We ran hybrid DFT (HSE06) on Sr3GaO (Pm-3m, #221) (remark: without LO-TO splitting) and found that its highest zone-center phonon is 236 cm⁻¹.
When Cd3Pb2STe4 (R3m) (on the lattice of Cd3Hg2STe4) is calculated with DFT (r2SCAN) (remark: without LO-TO splitting), the highest zone-center phonon is 217 cm⁻¹.